DFT results

Calculations on V2MoRh (Fm-3m) with PBEsol yield a D(E) averaged from about 0.2 eV below to about 0.2 eV above EF of 1.275 states/eV per atom, a G_VRH of 100.1 GPa, an E_VRH of 265.0 GPa, a second-order elastic constant C11 of 403.7 GPa, a second-order elastic constant C12 of 174.0 GPa and a second-order elastic constant C44 of 91.33 GPa.
Calculations on Au2AgZn (P4/mmm) (external pressure of 12 GPa) with PBEsol yield a D(E) averaged from about 0.2 eV below to about 0.2 eV above EF of 0.262 states/eV per atom and an average Fermi velocity of 10.70 10⁵ m/s.
With r2SCAN+rVV10, we obtain for HfSnSe4 (P2/m) (remark: doubtful: it includes the strain energy of another functional's geometry) an E_mix (ref. SnSe2 and HfSe2, both P-3m1) of 55.81 meV atom⁻¹.
With HISS+SOC, we obtain for ordered Al0.75Ga0.25Te0.25Se0.5S0.25 (Pm) (remark: doubtful: it includes the strain energy of another functional's geometry) an E_mix (ref. Ga4TeSe2S and Al4TeSe2S, both Pm) of -16.04 meV atom⁻¹.
Calculations on MnPtBr6 (R-3) with PET-OMat-S (machine-learned potential) (remark: not the ground state) yield a ΔHf of -0.56 eV atom⁻¹.
With PBEsol, we obtain for tetragonal SRO (I4/mcm) (uniaxial strain ε = +2% along [001]) (remark: without LO-TO splitting) a highest Γ-point phonon frequency of 670 cm^-1.
Calculations on YMoC2 (P6_3/mmc) with r2SCAN+SOC yield a V/N of 12.5 Å3/atom.
With HSE06, we obtain for SrAlO3 (Pm-3m) ([110]–[001] shear strain: +3%) a theoretical energy band gap of 0.00 eV.